Calculated properties

PET-MAD (a learned potential) run on (31-40) grain boundary in Ru with interstitial C at site 2 finished: segregation energy per defect = -0.747 eV, boundary energy = 1.26 J/m², excess volume = 0.381 Å
r²SCAN (VASP, mesh ang: 24) run on Σ3(111) cobalt grain boundary modeled in a 9-fold supercell with an interstitial boron impurity at site 1 finished: segregation energy per defect = -0.166 eV, boundary energy = 0.121 J/m²
PET-MAD (a learned potential, grain ang: 18, relaxed ang: 13) run on S-doped Cu Σ5(210) grain boundary (substitution at the loose site) finished: segregation energy per defect = -1.02 eV, boundary energy = -0.161 J/m², excess volume = 1.26 Å
LDA (VASP, on a learned potential's structure) run on Σ5(310) grain boundary in molybdenum with oxygen segregated to interstitial site 1 finished: segregation energy per defect = -1.77 eV, boundary energy = -0.0888 J/m²
PET-MAD (a learned potential) run on Σ = 7 (111) twist boundary in iridium with Cl replacing the Ir atom at the roomy site finished: segregation energy per defect = -1.47 eV, excess volume = 0.495 Å
PET-MAD (a learned potential) run on Σ9(221) grain boundary in Cu with C at interstitial site 1 finished: segregation energy per defect = -0.334 eV, boundary energy = 0.596 J/m², excess volume = 0.412 Å
LDA (Quantum ESPRESSO, on a learned potential's structure) run on C-decorated Σ3(112) GB in Mo (interstitial position 1) finished: segregation energy per defect = -1.54 eV
PET-MAD (a learned potential) run on Ru (10-14) GB with S at both interstitial site 1 and the small-volume substitutional site finished: segregation energy per defect = -0.886 eV, boundary energy = 0.523 J/m², excess volume = 0.933 Å